First-principles data

crystal  system  method  result
4H-SiC  Rh incorporated on the Si sublattice (RhSi), 4H polytype, charge -2, spin 3/2, on the hexagonal site of Si, about C3v symmetry  HSE  total carbon spin population 1.04 electrons; total rhodium spin population 1.47 electrons; total silicon spin population 0.48 electrons
cubic diamond (C)  substitutional Se dopant (SeC), charge +1, spin 1/2, about Cs symmetry  r2SCAN on HSE06 geometries  total carbon spin population 0.76 electrons; total selenium spin population 0.24 electrons